Q: What does dielectric-dependent range-separated hybrid r2SCAN give for interstitial Se inside the layer in free-standing monolayer 1T-PtSe2 (remark: a further charge may be stable)?
A: The preferred charge state when the Fermi level lies at the middle of the band gap is 0.00 e, the highest stable charge state is 1 e and the lower limit of the stable charge-state range is -1 e.

Task: estimate the transition-state theory on optB88-vdW//r2SCAN+rVV10 result for the reaction Mo(CO)6 → Mo(CO)5* + CO* at a full inhibitor layer of trichloro(propyl)silane (bound by Si(nPr)Cl3 → SiC3H7* + 3 Cl*; 1.3 per nm²) on bare W(110) surface (1.48 nm² surface unit cell, gas-phase pressure of 10 Pa) (remark: not checked against measurements; an unconfirmed saddle; the inhibitors move aside, over an unknown barrier; the product can fall back, so it assumes a further step that takes 1 s; with estimated vibrations).
Answer: log10(r$_{net}$ / s⁻¹) per site at 150 °C, competing reactions neglected 2.6, log10(r$_{net}$ / s⁻¹) per site at 250 °C, competing reactions neglected 2.1 and log10(r$_{net}$ / s⁻¹) per site at 350 °C, competing reactions neglected 1.8

Task: estimate the r2SCAN+rVV10 result for NH2 on S's site in free-standing monolayer 2H-MoS2.
Answer: preferred charge state when the Fermi level lies at the middle of the band gap 0.00 e

Task: estimate the r2SCAN+rVV10 result for a single Cl atom on AlN(0001) whose outermost Al atoms carry NH$_2$ (75%) and NH$_3$ (25%) (surface concentration 1.00E14 cm-2) (remark: the slab has an unscreened polarization field).
Answer: sum of the net atomic Bader charges over the adsorbate -0.50 e, vacuum-level change caused by the adsorbate 1.28 eV and absolute value of the Hirshfeld magnetic moment on the adsorbate 0.42 Bohr magnetons